Computed values

Q: What does hybrid DFT (HSE06) give for the Nb-W-Mn compound NbWMn₄ (P3̄m1) (biaxially strained by +2% in the (0001) plane)?
A: The energy relative to the unstrained cell is 14.59 meV/atom and the mean in-plane stress, positive in tension is 9.365 GPa.

Q: What does DFT (r2SCAN) give for MnCu3Zn4 (P4/mmm) (+0.75% biaxial strain in the (100) plane) (remark: doubtful)?
A: The energy relative to the unstrained cell is 0.683 meV/atom and the mean in-plane stress, positive in tension is 1.228 GPa.

Q: What does MACE-MPA-0 (machine-learned potential) give for orthorhombic Al₆Mn (shear strain of +1.2% between the [001] and [100] directions)?
A: The energy relative to the unstrained cell is 0.223 meV/atom and the shear stress is 0.398 GPa.

Q: What does hybrid DFT (HSE06) give for Ba2RuCdN (P4/mmm)?
A: The calculated band gap is 0.00 eV.

Q: What does DFT (r2SCAN) give for CGe₄La₄NSc₄ (Cmmm) (+2.4% strain along the [100] axis, no transverse cell relaxation)?
A: The mean distance to the nearest neighbour is 2.574 Å, the shortest distance from Sc to its first shell of neighbours is 2.240 Å and the longest distance from Sc to its first shell of neighbours is 2.264 Å.

Q: What does DFT (r2SCAN) give for C₁₄H₄S₁₂ (P1̄) (biaxially strained by -3% in the (001) plane) (remark: doubtful)?
A: The hole mass (harmonic mean over directions) is 1.509 m_e.

Q: What does MACE-MPA-0+D3(BJ) (machine-learned potential) give for Mg₄Nb₂S₉ (magnesium niobium sulfide) (P6₃/m)?
A: The volume is 20.3 Å³ per atom.

Task: estimate the DFT (PBEsol) result for Fe8Si (I4/mmm) (no spin).
Answer: calculated band gap 0.00 eV

Task: estimate the DFT (PBEsol) result for Hf3TaC4 (Pm-3m).
Answer: bulk modulus 277 GPa

Q: What does r2SCAN+SOC give for CsErSe2 (R-3m)?
A: The net magnetic moment is 0.74 μB per atom.

Q: What does hybrid DFT (HSE06) give for the Ti-V-W compound Ti₂VW₃ (P4/mmm)?
A: The formation energy is 0.10 eV per atom.

Q: What does BEEF-vdW give for AlS₂ (aluminum sulfide) (P1̄) (fixed GaS₂ cell)?
A: The shear modulus (Hill average) is 10.60 GPa, the Young's modulus (Hill average) is 25.82 GPa and the Poisson's ratio (Hill average) is 0.218.

Task: estimate the r2SCAN+rVV10 result for scheelite LuO₄V (+1.6% biaxial strain parallel to (001), zero out-of-plane strain).
Answer: calculated band gap 3.03 eV
Measurements on unstrained LuO4V (I41/amd) find a band gap of 3.8 eV (single crystal).

Task: estimate the DSH result for Cd₂STe₃Zn₂ (R3m) (fixed Mg₂Zn₂STe₃ cell).
Answer: calculated smallest direct gap 1.350 eV

Task: estimate the rev-vdW-DF2 result for I₂PdTe (P2₁/m) (shear strain of +2.25% between the [100] and [010] directions) (remark: doubtful: this method may have relaxed the cell to another structure than the given one).
Answer: density of states within about 0.2 eV of the Fermi level 0.110 states/eV per atom

Task: estimate the rVV10 result for TiVSn₂S₈ (titanium vanadium tin sulfide) (P3̄m1).
Answer: net magnetic moment 0.08 μB per atom